Crystal & Symmetry & System & Functional & Remark & Result \\
\hline
CH* on Mo$_{3}$Si(110) (Si-terminated) with 11.1 C per nm² pre-adsorbed & - & surface cell area 1.35 nm² & rev-vdW-DF2 & this method missed its lab check on clean surfaces; the surface itself rearranges; the layer rearranges into a lower form than its reference; an adsorbed state may be short-lived; may include a further rebuilding of the surface & energy of formation from CH$_{4}$(g) and H$_{2}$(g) 1.08 eV; change in adsorption energy relative to the clean surface (positive = weaker binding) -0.21 eV \\
a shorted capacitor of polar (Pca21) Hf0.5Zr0.5O2 (111) between Ru(0001) electrodes & - & 6 cation planes thick, ordered alloy, hcp Ru strained to fit the film, abrupt single-domain model, polarization counted from cubic fluorite, with Al in place of the metal of the electrode's first plane at its top interface, polarized toward the top interface, at the interface that the polarization points away from & r²SCAN+rVV10 & not checked against measurements & number of contacts per unit area between film Hf and electrode Ru atoms 15.5 per nm²; shortest Hf(film)–Ru(electrode) distance 2.98 Å; average Hf(film)–Ru(electrode) bond length 3.42 Å \\
amorphous In-Ga-Zn oxide (In:Ga:Zn = 4:1:1) & - & O atom (bonded to 2 In and 1 Ga at 1.84 to 2.09 Å), defect-free, quenched sample 7 & DFT-r2SCAN & such values missed their lab check; a learned potential made the glass & ¹⁷O quadrupole coupling constant (C_Q) 5.60 MHz; quadrupole asymmetry parameter η 0.12 \\
amorphous Ga-Zn-O with Ga:Zn = 1:1 & - & Zn atom (bonded to 5 O; to 4 O without the defect; 3.54 Å from the defect) at interstitial H (charge -1; as H on metal; nearest metals Ga at 1.6 Å, Zn at 2.1 Å, Ga at 2.9 Å, Zn at 3.0 Å and Zn at 3.3 Å) & HSE06 on r²SCAN geometries & such values missed their lab check; a learned potential made the glass; usually not the lowest form at this charge & zinc-67 quadrupolar coupling C_Q 14.9 MHz \\
Au & Fm$\bar{3}$m & Ca diffusion via vacancies, substitutional on the Au site, paired with V_Au & RPBE on r²SCAN geometries & the same calculation in r2SCAN missed its lab check on differences between solutes & intrinsic diffusion activation energy (equilibrium vacancies) 0.59 eV; activation energy of diffusion at a fixed vacancy concentration 0.31 eV \\
h-BN & P63/mmc & O on N's site next to Si on B's site, at the measured lattice, charge +1, spin 1/2, about Cs symmetry, nucleus: B with 2 N at 1.40 to 1.43 Å and 1 O at 1.47 Å, 2.68 Å from the atom with the most spin, mean of 2 alike & DFT-HSE06 & in a test radical the isotropic part was over 25% off the all-electron value & principal ¹¹B hyperfine coupling constant of smallest magnitude 0.27 MHz; middle ¹¹B hyperfine tensor eigenvalue (ordered by magnitude) -1.70 MHz; ¹¹B principal hyperfine component A$_{zz}$ (largest in magnitude) -2.72 MHz; core polarisation term of the ¹¹B isotropic HFCC -0.13 MHz \\
cyclic CH(SiCl)CHCHCHCH adsorbed on the Si-terminated HfSi(210) surface (lattice parameters b < c < a) & - & - & rev-vdW-DF2 & this method missed its lab check & formation energy relative to HCl(g), SiH$_{4}$(g), CH$_{4}$(g) and H$_{2}$(g) 3.32 eV \\
Ta(CH$_{3}$)$_{3}$Cl$_{2}$(ads) → Ta(CH$_{3}$)$_{2}$Cl$_{2}$(ads) + CH$_{3}$(ads) on Al$_{3}$Ta(110) (Al termination, Al precoverage 17.2 nm⁻²) & - & surface cell area 1.4 nm² & RPBE//rev-vdW-DF2 & it binds differently on the clean surface; DFT didn't follow the whole path; the clean surface's value is doubtful & ΔΔE_TS (covered − clean, each vs. gas phase) 0.37 eV \\
TS of the protolysis MoF$_{5}$(g) + HCOOH(g) → Mo(HCOO)F$_{4}$(g) + HF(g) & - & S = 1/2 pathway & ωB97X-D3(BJ) & - & imag. freq. (abs. value) 84 cm^-1; sum of Hirshfeld charges on the atoms of the first reactant 0.03 e; net spin population on the first reactant fragment 0.96 \\
homogeneous gas reaction in which Ga(CH$_{3}$)$_{3}$ and GeH$_{4}$ swap ligands to yield GaH(CH$_{3}$)$_{2}$ and GeH$_{3}$CH$_{3}$ & - & - & ωB97X-D3(BJ) & - & entropy change of the reaction at 298 K and 1 bar 12.7 J/(mol K); ΔZPE of reaction 2.5 kJ mol⁻¹ \\
amorphous oxide with a metal composition of In:Ga:Zn = 10:1:1 & - & In atom (bonded to 6 O; 3.68 Å from the defect) at an O vacancy holding one H (charge +1; as H on metal; the missing O was bonded to 1 In, 1 Ga and 1 Zn; nearest metals Ga at 1.8 Å, Zn at 2.0 Å, In at 2.2 Å, In at 3.3 Å and In at 3.7 Å) & HSE06 on r²SCAN geometries & such values missed their lab check, which had only other elements; a learned potential made the glass; the structure isn't a minimum in HSE06 & ¹¹⁵In quadrupolar coupling constant C_Q 285 MHz \\
orthorhombic Hf$_{0.5}$Zr$_{0.5}$O$_{2}$ film between (001)-oriented tungsten electrodes & - & O atom (bonded to 2 Zr at 2.13 to 2.31 Å and 2 Hf at 2.17 to 2.30 Å; 3.5 Å from the defect's centre; 4.1 Å into the orthorhombic Hf0.5Zr0.5O2 from the electrode's outer plane that the polarization points away from) at interstitial H (1.5 Å into the orthorhombic Hf0.5Zr0.5O2 from the electrode's outer plane that the polarization points away from) in a stack & PBEsol ΔSCF on r²SCAN geometries & atoms' shifts narrowly missed their lab check; one small model of the interface & O 1s core-level shift relative to the same atom in the defect-free structure 0.03 eV; initial-state contribution to the O 1s core-level shift relative to the same atom without the defect 0.04 eV; core-hole screening contribution to the O 1s shift with respect to the same atom in the absence of the defect -0.01 eV \\
the transition state for diffusion of P into the Al/Sc-terminated Al3Sc(111) surface & - & 1.1 P atoms/nm², between its most stable site on the surface and that up to 2.15 Å deep & rev-vdW-DF2 & the saddle leads to a state with a displaced host atom & P vibrational frequency (lower of two transverse modes, frozen lattice) 230 cm^-1; higher frequency of the two P modes orthogonal to the reaction coordinate in a rigid host 286 cm^-1 \\
O-doped SiGe (F-43m, 7.3×10²⁰ cm⁻³, 3.12% of Si sites substituted) & - & neutral dopants periodically arranged in the ordered alloy, cell fixed to the undoped r2SCAN one, site point group 3m, spin-orbit interaction omitted & TASK on r²SCAN geometries & not checked against measurements; another form is close in energy, and other methods may prefer it & calculated center of gravity of the in-gap impurity band relative to the valence-band maximum 0.88 eV; calculated energy of the in-gap impurity band bottom with respect to the valence band edge 0.44 eV; calculated high-energy edge of the impurity band in the forbidden gap, measured from the top of the valence band 1.04 eV; occupancy of the in-gap impurity band 0.0 %; O-projected weight of the in-gap impurity band 6 %; contribution from the neighbours of O to the impurity band in the band gap 45 % \\
HfSiO4 & I41/amd & Cu on Hf's site, charge 0, spin 3/2, about Cs symmetry, nucleus: Cu with 6 O at 1.98 to 2.18 Å, part of the defect and with the most spin & PBEsol on HSE06 geometries & not checked against measurements; a lower, rearranged state exists; the ground state is unsure & ⁶³Cu quadrupole coupling constant C$_{Q}$ 6.26 MHz \\
rhombohedral perovskite AlLaO$_{3}$ & - & $\mathrm{Sc_{Al}}$ center, μ$_{tot}$(q = +1) = 1 μB, μ$_{tot}$(q = 0) = 0 μB & DD-r²SCAN & such values missed their lab check & E$_{em}$^vert (e⁻ capture, initial q = +1) 4.39 eV; vertical optical transition energy for hole ionization at q = +1 1.86 eV \\
H$_{2}$O$_{2}$* → 2 OH* on CO-precovered Ir(111) (7.8 CO/nm²) & - & surface cell area 1.03 nm² & RPBE//rev-vdW-DF2 & the layer rearranges into a higher form than its reference, and a lower one may exist & reverse activation barrier from the separately adsorbed products 2.06 eV \\
amorphous In-Ga-Zn oxide (In:Ga:Zn = 1:4:1) & - & Ga atom (bonded to 4 O; 3.71 Å from the defect) at an O vacancy holding one H (charge +1; as H on metal; the missing O was bonded to 1 In, 2 Ga and 1 Zn; nearest metals Ga at 1.8 Å, In at 2.3 Å, Ga at 2.8 Å, Zn at 2.9 Å and Zn at 3.2 Å) & LAK on r²SCAN geometries & such values missed their lab check; a learned potential made the glass & ⁷¹Ga quadrupole coupling constant (C_Q) 33.0 MHz \\
(2×1)-reconstructed Ge(100) surface with each dimer capped by one SH and one H and all SH on the same side of the row & - & band of the bend of SH bonded to Ge (one mode per cell) at the reacting site after the step S-H* + MoO2Cl2 → S-MoO2Cl* + HCl, cell area 1.3 nm² & DFT-PBEsol & not checked against measurements; the product may have lower forms; rough, from few k-points & IR intensity per cell summed over both in-plane directions 130 km/mol \\
RhSi & Pnma & Sc diffusion via vacancies, Rh-site species + V_Rh pair, cell setting with b < a < c & optB86b-vdW on r²SCAN geometries & the same calculation in r2SCAN missed its lab check; an upper bound & activation energy of diffusion at a fixed vacancy concentration 2.52 eV \\
Rh(CH$_{2}$CHCH$_{2}$)(CO)$_{2}$(ads) → Rh(CO)$_{2}$(ads) + CH$_{2}$CHCH$_{2}$(ads) on H-covered Rh(211), initial H coverage 11.2 atoms nm⁻² & - & surface cell area 1.07 nm² & harmonic transition-state theory on optB88-vdW//rev-vdW-DF2 & the same calculation in rev-vdW-DF2 missed its lab check on clean surfaces' barriers; may be too fast, as any rise to the separated fragments isn't counted & log10(k$_{1}$/s⁻¹), forward step, T = 200 °C 9.7; log10(k$_{1}$/s⁻¹), forward step, T = 300 °C 10.4; log10(k$_{1}$/s⁻¹), forward step, T = 400 °C 10.9; log₁₀ of the reaction probability per gas-surface collision at 300 °C, without blocking by the layer 0.0 \\
amorphous oxide with a metal composition of In:Ga:Zn = 3:2:1 & - & O atom (bonded to 2 In and 1 Zn; to 2 In, 1 Ga and 1 Zn without the defect; 3.72 Å from the defect) at an O vacancy (charge +2; the missing O was bonded to 2 In, 1 Ga and 1 Zn; nearest metals Ga at 2.0 Å, In at 2.1 Å, Zn at 2.2 Å, In at 2.2 Å and In at 3.4 Å) & DFT-r2SCAN & such values missed their lab check; a learned potential made the glass & ¹⁷O quadrupole coupling constant (C_Q) 3.29 MHz; quadrupole asymmetry parameter η 0.52 \\
N at the fcc Ag Σ5 (210)[001] symmetric tilt GB & - & lowest-energy interstitial site, one solute atom per 0.75 nm² & DFT-r2SCAN & this method missed its lab check & E$_{seg}$ vs. interstitial solute in bulk Ag (E$_{seg}$ < 0: segregation favored) -0.42 eV \\
Si vacancy with added H near the interface of pseudomorphic Si0.75Ge0.25 on Si(001) & - & 3.4 Å from interface 1 on the Si$_{0.75}$Ge$_{0.25}$ side & HISS & one site in one model; shallow levels aren't counted & equilibrium trap charge state with the Fermi level at E$_{v}$ of Si$_{0.75}$Ge$_{0.25}$ 1 e; q (E$_{F}$ at Si$_{0.75}$Ge$_{0.25}$ CBM) -1 e \\